In the lab, TiO2 (rutile, P42/mnm) shows a mean surface energy of 2.2 J/m² (anhydrous surface).
Q: What does PBEsol give for the (110) surface of TiO2(B) (C2/m) (10.7 Å film)?
A: The E_surf is 0.7 J/m^2.

When AlN (P63mc) is measured, the ionisation energy is 9.5 eV (air-exposed epitaxial film, unchanged after sputter and anneal, synchrotron ARUPS).
Q: What does PBEsol give for the (110) surface of AlN (F-43m) (7.7 Å film)?
A: The ionization energy is 5.5 eV.

Task: estimate the LDA result for In₂SiGeO₇ (Cm).
Answer: maximum phonon frequency at Γ (simulation cell) 1078 1/cm and mixing enthalpy with respect to C2/m In₂Si₂O₇ and C2/m In₂Ge₂O₇ 3.174 meV per atom

Q: What does LAK give for a neutral molybdenum-on-hafnium antisite (Mo_Hf) in MgCu2-type HfMo₂ (supercell of 24 atoms, under molybdenum-rich conditions)?
A: The E_form is 1.0 eV.

Q: What does HSE06 give for HfZrTi2O8 (Pm)?
A: The calculated largest gap near EF is 4.313 eV and the calculated HOMO-LUMO energy gap ΔEHL is 4.313 eV.

Task: estimate the PBEsol result for antimony at the lead position (Sb_Pb) (site 3 of 3) in Pb₆SeTe₅ (P-3m1) (substituted fraction x = 1/18) (remark: doubtful).
Answer: net spin magnetisation per cell 0.210 Bohr magnetons and maximum local spin moment 0.016 Bohr magnetons

Task: estimate the r²SCAN+D3(BJ)+SOC result for the rock-salt LuS(001) surface (10.6 Å slab).
Answer: work function φ 2.3 eV

Q: What does SCAN give for carbon at the nitrogen position (C_N) (next to 2 Hf and 4 Ti) in ordered Hf₀.₅Ti₁.₅N (Pmn2₁) (25% C-doped)?
A: The DOS near EF (about ±0.4 eV) is 0.505 states/eV per atom.